[r²SCAN] CrN2 (P-6m2), (11-20) surface, 8.0 Å film (remark: doubtful): magnetic moment = 0.22 μB per atom
[r²SCAN] tetragonal NiPt2 (I4/mmm), (100) surface, 4.1 Å film: magnetic moment = 0.72 μB per atom